Calculated properties

monoclinic ordered FeAs0.5P1.5 (space group Pm)
functional: DFT (r2SCAN)
remark: signs depend on the cell's orientation
electronic EO coefficient r11^el: -1.00 pm/V
electronic EO coefficient r21^el: -0.19 pm/V
electronic EO coefficient r31^el: -0.23 pm/V
electronic EO coefficient r13^el: -0.30 pm/V
electronic EO coefficient r33^el: -0.09 pm/V
electronic EO coefficient r62^el: -0.18 pm/V

10H-ZnS (space group P63mc)
functional: DFT (r2SCAN)
remark: signs depend on the cell's orientation
electronic EO coefficient r33^el: -1.56 pm/V
electronic EO coefficient r51^el: 0.74 pm/V
electronic EO coefficient r13^el: 0.74 pm/V

InAlN2 (space group Pmc21)
functional: DFT (r2SCAN)
remark: signs depend on the cell's orientation
electronic EO coefficient r13^el: 0.58 pm/V
electronic EO coefficient r33^el: 0.28 pm/V
electronic EO coefficient r51^el: 0.56 pm/V
electronic EO coefficient r23^el: -0.33 pm/V
electronic EO coefficient r42^el: -0.32 pm/V

orthorhombic F3IO (space group P212121)
functional: r2SCAN and r2SCAN+rVV10
remark: signs depend on the cell's orientation
electronic EO coefficient r63^el: -0.16 pm/V
electronic EO coefficient r52^el: -0.15 pm/V
electronic EO coefficient r41^el: -0.16 pm/V

tetragonal BeO4S (space group I-4)
functional: DFT (r2SCAN)
remark: signs depend on the cell's orientation
electronic EO coefficient r63^el: -0.48 pm/V
electronic EO coefficient r41^el: -0.48 pm/V
electronic EO coefficient r13^el: -0.10 pm/V
electronic EO coefficient r51^el: -0.10 pm/V

CuCNH2S2 (space group P212121)
functional: DFT (r2SCAN)
remark: signs depend on the cell's orientation
electronic EO coefficient r41^el: 0.13 pm/V
electronic EO coefficient r52^el: 0.08 pm/V
electronic EO coefficient r63^el: 0.10 pm/V

tetragonal AsBa4OSb (space group I4mm)
functional: r2SCAN and r2SCAN+rVV10
remark: signs depend on the cell's orientation
electronic EO coefficient r33^el: -2.68 pm/V
electronic EO coefficient r51^el: 1.17 pm/V
electronic EO coefficient r13^el: 1.13 pm/V

wurtzite GaP (space group P63mc)
functional: DFT (r2SCAN)
remark: signs depend on the cell's orientation
electronic EO coefficient r33^el: -2.51 pm/V
electronic EO coefficient r13^el: 0.71 pm/V
electronic EO coefficient r51^el: 0.68 pm/V

InGa2F9 (space group P321)
functional: DFT (r2SCAN)
remark: signs depend on the cell's orientation
electronic EO coefficient r41^el: 0.00 pm/V
electronic EO coefficient r11^el: -0.14 pm/V

BeSiSb2 (space group I-42d)
functional: r2SCAN and r2SCAN+rVV10
remark: signs depend on the cell's orientation
electronic EO coefficient r63^el: -1.35 pm/V
electronic EO coefficient r41^el: -1.37 pm/V

In2TeS5 (space group P1)
functional: r2SCAN and r2SCAN+rVV10
remark: signs depend on the cell's orientation
electronic EO coefficient r13^el: 1.52 pm/V
electronic EO coefficient r31^el: 1.33 pm/V
electronic EO coefficient r53^el: 1.48 pm/V
electronic EO coefficient r33^el: -0.77 pm/V
electronic EO coefficient r11^el: 1.14 pm/V
electronic EO coefficient r23^el: 1.02 pm/V

monoclinic AgHgPS4 (space group Pc)
functional: DFT (r2SCAN)
remark: signs depend on the cell's orientation
electronic EO coefficient r11^el: -3.65 pm/V
electronic EO coefficient r23^el: -3.50 pm/V
electronic EO coefficient r31^el: 1.89 pm/V
electronic EO coefficient r42^el: -3.32 pm/V
electronic EO coefficient r13^el: 2.54 pm/V
electronic EO coefficient r53^el: 1.86 pm/V

MgBeTe2 (space group I-42d)
functional: r2SCAN and r2SCAN+rVV10
remark: signs depend on the cell's orientation
electronic EO coefficient r63^el: -1.17 pm/V
electronic EO coefficient r41^el: -1.18 pm/V

monoclinic Mg4S6Si (space group Cc)
functional: DFT (r2SCAN)
remark: signs depend on the cell's orientation
electronic EO coefficient r23^el: 0.08 pm/V
electronic EO coefficient r31^el: -0.24 pm/V
electronic EO coefficient r53^el: -0.24 pm/V
electronic EO coefficient r13^el: 0.05 pm/V
electronic EO coefficient r33^el: -0.25 pm/V
electronic EO coefficient r21^el: -0.10 pm/V

spinel Al5CuS8
functional: DFT (r2SCAN)
remark: signs depend on the cell's orientation
electronic EO coefficient r41^el: -0.64 pm/V

CdZnSeS (space group R3m)
functional: DFT (r2SCAN)
remark: signs depend on the cell's orientation
electronic EO coefficient r33^el: -4.11 pm/V
electronic EO coefficient r22^el: 1.03 pm/V
electronic EO coefficient r51^el: 0.14 pm/V
electronic EO coefficient r13^el: 0.15 pm/V

monoclinic AgB3BaS6 (space group Cc)
functional: DFT (r2SCAN)
remark: signs depend on the cell's orientation
electronic EO coefficient r33^el: -0.59 pm/V
electronic EO coefficient r11^el: 2.38 pm/V
electronic EO coefficient r62^el: -1.17 pm/V
electronic EO coefficient r21^el: -1.13 pm/V
electronic EO coefficient r51^el: 0.13 pm/V
electronic EO coefficient r23^el: 0.23 pm/V